Calculated properties

| compound | system | theory | result |
|---|---|---|---|
| transition state of the gas-phase ligand exchange MoCp2Cl2 + AlH3 → MoHCpCl2 + AlH2Cp | singlet channel, step 2 out of 2 | ωB97X-D3(BJ) | interatomic distance R(Mo-C) for the bond cleaved during the reaction 2.78 Å; Mayer bond order for the molybdenum–carbon bond that undergoes cleavage in the reaction 0.51; interatomic distance R(Al-H) for the bond cleaved during the reaction 1.74 Å; Mayer bond order for the aluminum–hydrogen bond that undergoes cleavage in the reaction 0.44; r(Mo–H) for the bond made in the reaction 1.76 Å; Mo–H Mayer BO (bond made in the reaction) 0.51 |
| gas-phase ligand exchange MoHCp(CO)3 + Zn(C2H5)2 → Mo(C2H5)Cp(CO)3 + ZnH(C2H5) | - | ωB97X-D3(BJ) | length of the newly formed Mo–C bond in the first product 2.31 Å; Mayer bond index for the Mo-C bond formed in the first product 0.93; Hirshfeld atomic charge of molybdenum in product 1 0.34 e; new Zn–H bond length in the second product 1.54 Å; second-product Mayer bond order for the newly created Zn–H bond 0.94; Hirshfeld (stockholder) charge on the second product's Zn atom 0.41 e |
| product complex of the gas-phase silylation Mo(CH2CHCH2)Cp(CO)2 + Si2Cl6 → Mo(SiCl3)Cp(CO)2 + SiCl3CH2CHCH2 | calculated as a singlet | ωB97X-D3(BJ) | interatomic distance R(Mo-C) for the bond cleaved during the reaction 2.30 Å; Mayer bond order for the molybdenum–carbon bond that undergoes cleavage in the reaction 1.32; scissile Si–Si bond distance 6.58 Å; Mayer bond index of the scissile Si–Si bond 0.00; r(Mo–Si) for the bond made in the reaction 2.48 Å; Mo–Si Mayer BO (bond made in the reaction) 0.90 |
| transition state of the gas-phase ligand exchange Mo(CH2CHCH2)Cp(CO)2 + AlH(CH3)2 → MoHCp(CO)2 + Al(CH2CHCH2)(CH3)2 | singlet channel, step 2 out of 2 | ωB97X-D3(BJ) | interatomic distance R(Mo-C) for the bond cleaved during the reaction 3.30 Å; Mayer bond order for the molybdenum–carbon bond that undergoes cleavage in the reaction 0.09; interatomic distance R(Al-H) for the bond cleaved during the reaction 1.84 Å; Mayer bond order for the aluminum–hydrogen bond that undergoes cleavage in the reaction 0.28; r(Mo–H) for the bond made in the reaction 1.75 Å; Mo–H Mayer BO (bond made in the reaction) 0.61 |